Crystal  Space group  System  Functional  Remark  Result
InP  F-43m, No. 216  relaxed [100] tensile loading at a fixed hydrostatic pressure of −2 GPa, stress and strain measured from equilibrium at that pressure  RPBE  -  true axial stress σ$_{t}$ under 30% tensile strain 13.7 GPa; true axial stress σ$_{t}$ under 32.5% tensile strain 13.9 GPa; true axial stress σ$_{t}$ under 35% tensile strain 13.9 GPa; true axial stress σ$_{t}$ under 37.5% tensile strain 13.8 GPa; true axial stress σ$_{t}$ under 40% tensile strain 13.6 GPa
an O vacancy near the interface of amorphous Al2O3 on amorphous InGa3Zn2O8  -  0.4 Å into the amorphous Al2O3 from interface 2, at a site bonded to 2 Al + 1 Ga + 1 In, Fermi level at the VBM of amorphous InGa3Zn2O8, against O2 molecules  HSE06  one site in one model; not checked against measurements  formation energy (q = +1) 2.67 eV
dissociative electron capture by gaseous SnOI$_{2}$ to give SnI$_{2}$⁻ and atomic oxygen  -  -  PBE0-D3(BJ)//ωB97X-D3(BJ)  not checked against measurements  thermodynamic threshold (T = 0 K) 0.52 eV
the reaction Ru(Me-amd)* → Ru(CH3NC(CH3)NCH2)* + H* on Ru/Si-terminated CsCl-type RuSi(110)  -  Me-amd: N,N'-dimethylacetamidinate  r2SCAN+rVV10//rev-vdW-DF2  this method puts whole depositions too far uphill  reaction energy at infinite separation of the adsorbed species 0.01 eV
4-atom Ag cluster supported on α-cristobalite SiO$_{2}$(101) with a single-silanol density of 4.9 nm⁻²  -  unreacted with the surface  r2SCAN+rVV10  this method missed its lab check; may include a change of the surface itself  energy of the heaped or upright form less the flat-lying form 0.02 eV
Co(C2H4) adsorbed on Co(0001)  -  -  RPBE//rev-vdW-DF2  the same calculation in rev-vdW-DF2 missed its lab check  reaction energy of formation from solid cobalt, gaseous CH$_{4}$ and gaseous H$_{2}$ 2.57 eV
bare Ru(0001)  -  MoO2Cl2 adsorbed on a full inhibitor layer of 3-hexyne (bound by hexyne → C6H9* + ½ H2; 3.2 per nm²), 1.57 nm² cell  optB88-vdW//r2SCAN+rVV10  not checked against measurements  molecular adsorption energy (negative if bound) -0.72 eV
Si-N bond breaking by acid hydrolysis (H$_{3}$O⁺ in water, Si3N4 cluster model Si(OH)$_{3}$-NHSiH$_{3}$)  -  microsolvated by 3 extra waters, 1 mol/L etchant, associative route  ωB97M-V/SMD//B3LYP-D4  this method missed its lab check; ωB97M-V's Si-N barriers are far below those from measured etch rates  contribution of the gas-phase electronic energy to Δ‡G at T = 25 °C -79.3 kJ mol⁻¹; continuum solvation term of the activation Gibbs energy ΔG‡ at 25 °C 43.1 kJ mol⁻¹; ΔZPE term of the free-energy barrier ΔG‡ at 25 °C 17.9 kJ mol⁻¹; thermal enthalpy contribution to the Gibbs free energy of activation at 25 °C -7.1 kJ mol⁻¹; contribution of the entropy of activation to ΔG‡ at 25 °C (−TΔS‡) 67.8 kJ mol⁻¹
0°-aligned H-MoTe$_{2}$ homobilayer with the top layer's anions over the bottom layer's cations (AbA BcB)  -  compressed along the stacking direction at 1 GPa, stacking written bottom first, anions in caps  rev-vdW-DF2  not checked against measurements; sensitive to the choice of valence shells  vdW gap d$_{vdW}$ (atomic plane to atomic plane) 3.299 Å
first intermediate in the aqueous cleavage of the Ge-Si bond of GeH(SiH3)F-SiH3 (a cluster model of SiGe) by water  -  3 further explicit waters, in pure water, associative path; at this point: adduct  ωB97M-V/SMD//B3LYP-D4  -  Ge-Si Wiberg bond order (bond to the leaving group) 0.97; net atomic charge of the germanium centre from intrinsic atomic orbitals 0.50 e; IAO atomic charge on the departing Si atom 0.43 e; WBI of the newly formed Ge–O bond 0.17
the gas-phase reaction IrH(PF3)4 → Ir(PF3)4 + H  -  -  ωB97M(2)//PBE0-D3(BJ)  not checked against measurements  heat of reaction, ΔH, at 298 K 357.4 kJ mol⁻¹
(100) LiF  -  reaction Li* + F* + Ga(NMe2)3(g) → Li vacancy + Li(NMe2)(g) + GaF(NMe2)2(g) at a top Li atom (originally bonded to 5 F), 1.18 nm² supercell  ωB97M-V//r2SCAN+rVV10  r2SCAN+rVV10 missed its lab check on which materials etch  overall reaction energy per removed atom 5.10 eV
4H-SiC  -  O$_{\mathrm{C}}$, C(h) site, total magnetization 0 μ_B (q = +2) and 1 μ_B (q = +1)  HSE06  -  transition level ε(2+/+) measured from the VBM 2.13 eV; transition level ε(2+/+) measured down from the CBM 1.01 eV
a-Si$_{3}$N$_{4}$ with 4.3 NH$_{2}$/nm² and 4.3 NH/nm²  -  reaction N-H* + IiPr → N* and (IiPr·H)* (IiPr = 1,3-diisopropylimidazol-2-ylidene), surface cell area 2.33 nm², p = 10 Pa  transition-state theory on r2SCAN+rVV10  this method missed its lab check on sticking probabilities; its edge-sharing tetrahedra may be unusually reactive; one patch of a glass that a learned potential made; the slab has a lower form  Arrhenius parameter E$_{a}$ for the rate constant from the adsorbed state at 250 °C 0.37 eV; log10 of the prefactor of the reaction from the adsorbed state in s⁻¹ at 250 °C 12.3; decadic logarithm of the rate coefficient in s⁻¹ for reaction out of the adsorbed state at 250 °C 8.7; common logarithm of the rate coefficient for the reverse process (per second) at 250 °C 12.1; log10 of the gross forward rate per site in s⁻¹ at 250 °C, not corrected for the reverse reaction 4.2
gas-phase reaction BH2(OtBu) → BH(OtBu) + H  -  -  a collision-limit estimate on ωB97M-V//PBE0-D3(BJ)  not checked against measurements  upper limit of log10 k∞ (k∞ in s⁻¹) at 200 °C -31.2; upper limit of log10 k∞ (k∞ in s⁻¹) at 300 °C -22.8; upper limit of log10 k∞ (k∞ in s⁻¹) at 400 °C -16.9
zinc-blende GeSi  -  Mg$_{\mathrm{Ge}}$, RTA solution at 300 K, ordered approximant, uncharged defects at 1 x 10^20/cm3, 2 unpaired e⁻ per defect  r2SCAN + T-matrix and Boltzmann transport  this method missed its lab check; leaves out scattering by the defect's spin or reorientation; the change in the bonds probably reaches beyond the atoms calculated; rough, as its electronic state depends on the k-points; the real, disordered material conducts heat much less well; sensitive to a small gap between the defect's levels  frequency below which phonons carry 50% of the heat 1.5 THz; phonon mean free path ℓ at which the normalised accumulated κ is 50% 500 nm
tetragonal (P42/nmc) Hf0.5Zr0.5O2 with Ca on 3.12% of the cation sites and compensating vacancies on 1.56% of the O sites  -  clamped to the polar phase's (001) plane at -1% biaxial strain, in its own lowest orientation, one quasi-random Zr16Hf15CaO63 cell  r2SCAN  not checked against measurements  pseudocubic lattice parameter, shortest axis 5.005 Å; intermediate pseudocubic lattice parameter 5.107 Å; longest pseudocubic lattice parameter 5.216 Å
monoclinic HfO$_{2}$  P2$_{1}$/c, No. 14  Al$_{\mathrm{Hf}}$–H$_{\mathrm{i}}$ pair, charge -2, C1 symmetry, local vibrational mode: the 2nd highest of 3  r2SCAN  -  harmonic vibrational frequency 1314 cm^-1; harmonic frequency with the defect's H replaced by D 954 cm^-1
a 5-atom Mo cluster on Cu(100)  -  unreacted with the surface  PBEsol  the same calculation in r2SCAN+rVV10 missed its lab check; rests on an intact structure that is metastable against reacting with the surface  energy of the heaped or upright form less the flat-lying form -0.26 eV
neutral S atom interacting with a neutral Ir atom in vacuum  -  pair potential normalized to the Coulomb repulsion of the bare nuclei, lowest electronic state obtained  scalar-relativistic r2SCAN  not checked against measurements  Coulomb screening factor for atoms 0.7 Å apart 0.0220; Coulomb screening factor for atoms 0.8 Å apart 0.0152; Coulomb screening factor for atoms 0.9 Å apart 0.0104
subsurface interstitial O under the Al-terminated Al3Ta(110) surface  -  1.4 O atoms/nm², most stable site up to 2.15 Å deep  RPBE on rescaled rev-vdW-DF2 geometries  the same calculation in rev-vdW-DF2 missed its lab check on pure metals  E$_{abs}$(O) relative to gas-phase H$_{2}$O minus H$_{2}$ (negative = energetically favorable) 0.93 eV; energy difference ΔE with respect to O at the surface adsorption site 2.14 eV
an N dangling bond (backed by two Ga and one Al) near the interface of Si3N4 on the polar faces of Al0.25Ga0.75N  -  0.8 Å into the Al0.25Ga0.75N from interface 2, the N face, (000-1), of Al0.25Ga0.75N against Si3N4, total charge 0, reaction: N• + H2 → N-H + H  LC-ωPBE  one path at one site in one model; the released atom ends up bonded, not free; more than one step, with one saddle converged; not checked against measurements  forward reaction barrier 0.46 eV; barrier height for the reverse reaction 0.85 eV
wurtzite GaN  -  F$_{\mathrm{i}}$, charge 0, spin 1/2, about Cs symmetry, nucleus: Ga with 4 N at 1.95 Å, 1.95 Å from the atom with the most spin, mean of 2 alike  HSE06  this charge is never the stable one; the isotropic part lacks core polarization  ⁶⁹Ga A-tensor eigenvalue of least magnitude -68.3 MHz; ⁶⁹Ga principal hyperfine coupling constant (second largest in magnitude) -69.8 MHz; ⁶⁹Ga A-tensor eigenvalue of largest magnitude -74.3 MHz
the gas-phase reaction B(NMe2)2 → B(NMe2) + NMe2  -  -  a collision-limit estimate on ωB97M(2)//PBE0-D3(BJ)  not checked against measurements  upper limit of log10 k∞ (k∞ in s⁻¹) at 200 °C -16.7; upper limit of log10 k∞ (k∞ in s⁻¹) at 300 °C -10.5; upper limit of log10 k∞ (k∞ in s⁻¹) at 400 °C -6.1